First-principles data

When tetragonal silver cadmium iodide (I-42m) (-1.2% (100) biaxial strain) is calculated with r2SCAN, the strain energy per atom is 0.528 meV atom⁻¹ and the mean biaxial stress (tension positive) is -0.187 GPa.
We ran r²SCANh on orthorhombic BeHF (I212121) (-3% (100) biaxial strain) and found that its calculated energy gap is 8.03 eV.